Simulation summary

[PBE] orthorhombic Sn₃TiO₈ (Immm), Al-on-Sn substitution (Al_{Sn}) (site 2 of 2), 16.7% Al substitution: lattice parameter a = 6.271 Å, b-axis length = 6.689 Å, lattice constant c = 6.727 Å, doped-site bond distance d_avg, averaged over the 6 nearest neighbours = 1.976 Å, relative variation of the volume per atom = -2.892 %
[PET-OMat-S (machine-learned potential)] monoclinic Re₂W₅ (C2/m), (110) surface plane, 12.9 Å thick film: specific surface energy = 3.2 J/m²